clean Ru(0001), surface Ru atom (bonded to 9 Ru, and to Hf of the adsorbate; level with the adsorbate-free surface's top heavy atom) beside reacted HfCp2Me2 (split into C11H13Hf (on Ru) and CH3 (on Ru)), surface coverage 0.99 nm⁻² | RPBE ΔSCF on r²SCAN+rVV10 geometries (remark: its lab check passed, but had no case like this; other products may be lower) | Ru 3d5/2 core-level binding energy relative to E$_{F}$ (calibrated against one experimental peak): 279.53 eV | ruthenium 3d5/2 core-electron binding energy shift (ΔCEBE) from the same level in the substrate: -0.47 eV
bare RuAl(110), surface Ru atom (bonded to 6 Al and 4 Ru, and to C of the adsorbate; 0.1 Å above the adsorbate-free surface's top heavy atom; one of 2 alike) beside reacted tricarbonyl(2,3-dimethylbutadiene)ruthenium (split into C8H10O2Ru (on Al and Ru) and CO (on Ru)), coverage 1.00 per nm² | RPBE ΔSCF on r²SCAN+rVV10 geometries (remark: its lab check passed, but had no case like this; its calibration, in a metal, may not carry over; other products may be lower) | Ru 3d5/2 core-level binding energy relative to E$_{F}$ (calibrated against one experimental peak): 278.73 eV